Calculated properties

Within HSE, In on Al's site near the interface of Al2O3 on As-terminated In0.5Ga0.5As(001) (0.2 Å into the amorphous Al2O3 from interface 1, the upper As-terminated (001) face of In0.5Ga0.5As against Al2O3, at a site bonded to 1 As + 4 O) (remark: one site in one model; the glass itself may hold the carrier; includes a wider rearrangement of the stack; not converged with the cell's size; this method missed its lab check) is found to have an energy of the 0/-1 transition level relative to the valence-band edge of In0.5Ga0.5As of 0.43 eV, a conduction band minimum of In0.5Ga0.5As minus the (0/-1) charge transition level of 0.09 eV, an ε(0/-1) − E_VBM, a-Al2O3 of 4.49 eV and an E_CBM(a-Al2O3) − ε(0/-1) of 0.94 eV.